DFT results

ThOs2Si2 (space group I4/mmm); DFT-r2SCAN; cell volume per atom 17.4 Å³ per atom